r²SCAN+U gives Co1 K1 Lu1 O3 in Cmcm an energy above the convex hull of 120 meV per atom and a mass per unit volume of 5.65 g/cc. r²SCAN+rVV10 gives C10H10N5O6V in P-1 an energy spacing of the two uppermost valence bands of 0.00 eV. r²SCAN + spin-orbit coupling predicts that Be1 O7 Si2 Sr2 in P-421m has a spin-splitting energy ΔE (VB) of 2 meV and a spin-splitting energy ΔE (CB) of 0.00 meV. r²SCAN predicts that In1 Ir2 Mg2 in Immm has a real part of the dielectric function at 633 nm of -1.4 and an imaginary dielectric function ε2(633 nm) of 21. r²SCAN predicts that Al1 As1 H1 Na1 in P63mc has a nearest-neighbour Al–H distance of 1.66 Å, a nearest-neighbour Al–As distance of 2.45 Å and a nearest-neighbour Na–H distance of 2.45 Å. HSE06 gives Fr2 Hf1 Li2 Te4 in C222 a calculated Eg (direct) of 2.74 eV, a calculated SOC-corrected band gap of 2.52 eV and a calculated direct band gap with SOC of 2.70 eV. r²SCAN+U gives H2 Li2 Mn1 O10 P2 V1 in P-1 an energy above the convex hull of 10 meV per atom and a mass per unit volume of 3.28 g/cc. r²SCAN gives Rh2 Y1 Zr2 in I4/mmm a product of resistivity and electron mean free path along the least favourable axis of 18.5 ×10⁻¹⁶ Ω m².